Simulation summary

BeMgTe₂ (I4̄2d), temperature: 300, mass of: Be, mass: 63.5; Boltzmann equation in r2SCAN+rVV10, with Be's mass set to 63.5; directionally averaged κ_L at 300 K from the r2SCAN phonon BTE with one element's mass altered: 13.20 W/m·K; r2SCAN Boltzmann-transport lattice thermal conductivity κ_l along the best-conducting direction at 300 K after mass substitution on one element: 13.24 W/m·K; smallest principal component of the lattice thermal conductivity tensor at 300 K from the Boltzmann transport equation with r²SCAN and a modified mass for one element: 13.10 W/m·K; lattice thermal conductivity anisotropy κ_max/κ_min at 300 K with one element's mass changed (BTE, r2SCAN): 1.01; direction-averaged κ_L at 300 K without isotope scattering (r2SCAN phonon BTE, modified atomic mass for one element): 13.69 W/m·K; average phonon linewidth-to-frequency ratio at 300 K from the r2SCAN Boltzmann transport equation with the mass of one element modified: 0.63 %
InCu₂S₃ (Cc), temperature: 300, mass of: In, mass: 63.5; Boltzmann equation in r2SCAN, with In's mass set to 63.5 (remark: without scattering by electrons; metallic, and in good metals electrons carry most of the heat; the lattice part leaves out scattering by electrons, so may be too high); directionally averaged κ_L at 300 K from the r2SCAN phonon BTE with one element's mass altered: 15.42 W/m·K; r2SCAN Boltzmann-transport lattice thermal conductivity κ_l along the best-conducting direction at 300 K after mass substitution on one element: 16.40 W/m·K; smallest principal component of the lattice thermal conductivity tensor at 300 K from the Boltzmann transport equation with r²SCAN and a modified mass for one element: 14.89 W/m·K; lattice thermal conductivity anisotropy κ_max/κ_min at 300 K with one element's mass changed (BTE, r2SCAN): 1.10; direction-averaged κ_L at 300 K without isotope scattering (r2SCAN phonon BTE, modified atomic mass for one element): 15.57 W/m·K; BTE-calculated LTC along the a axis at 300 K using r2SCAN with one element assigned a different mass: 15.27 W/m·K